Calculated properties

| compound | space group | case | functional | remark | a_iso(⁶⁷Zn) [MHz] | ⁶⁷Zn dipolar hyperfine coupling T (A∥ = a_iso + 2T) [MHz] |
|---|---|---|---|---|---|---|
| wurtzite ZnO | P63mc | Ag on Zn's site next to Al on Zn's site, charge +1, spin 1/2, about C1 symmetry, nucleus: Zn with 4 O at 1.95 to 2.03 Å, 3.35 Å from the atom with the most spin | PBEsol on HSE06 geometries | the isotropic part lacks core polarization | -6.33 | -1.44 |
| GaN | - | Mn-Zn pair (Mn_Ga–Zn_Ga), charge -1, spin 2, about Cs symmetry, nucleus: Zn with 4 N at 2.02 to 2.09 Å, part of the defect, 3.11 Å from the atom with the most spin | r²SCAN on HSE06 geometries | the isotropic part lacks core polarization | 2.90 | -0.12 |
| cubic diamond (C) | - | Zn substitutional (Zn_C), charge +1, spin 3/2, about Td symmetry, nucleus: Zn with 4 C at 1.82 Å, part of the defect, 1.82 Å from the atom with the most spin | r²SCAN on HSE06 geometries | the isotropic part lacks core polarization | -44.8 | 0.00 |
| c-In2O3 | - | Zn-Zr pair (Zn_In–Zr_In), charge +1, spin 1/2, on the In site with 6 O at a mean 2.19 Å and the In site with 6 O at a mean 2.19 Å, about C1 symmetry, nucleus: Zn with 5 O at 2.05 to 2.18 Å, part of the defect, 2.67 Å from the atom with the most spin | PBEsol on HSE06 geometries | the isotropic part lacks core polarization | -9.92 | 2.09 |
| tetragonal rutile SnO2 | - | N-Zn pair (N_O–Zn_Sn), charge +2, spin 1/2, about C1 symmetry, nucleus: Zn with 3 O at 1.86 to 1.91 Å and 1 N at 2.17 Å, part of the defect, 2.17 Å from the atom with the most spin | DD-PBE0 on HSE06 geometries | the isotropic part lacks core polarization | 0.95 | 4.75 |